Computed values

formula  symmetry  theory  CIE 1976 lightness  a* value  b*  metric chroma C*ab
LaNiP₂Rh  P4/nmm, No. 129  r2SCAN meta-GGA  76  -2  6  6
ThIr  Cmcm  r2SCAN meta-GGA  79  1  -1  1
Al₃Ga₂Zn₃  Immm, No. 71  r2SCAN meta-GGA  95  -1  -1  2
AgAlS₄Sb  Imma, No. 74  r2SCAN meta-GGA  57  0.00  -6  6
Cu₂GdLiP₂  P-3m1, No. 164  r2SCAN meta-GGA  72  0.00  3  3
BaCu₄Sr  Immm, No. 71  r2SCAN meta-GGA  76  0.00  2  2
Ge₃NiSr  I4mm, No. 107  r2SCAN meta-GGA  79  -2  1  2
Mo₂W  P-3m1, No. 164  r2SCAN meta-GGA  81  1  0.00  1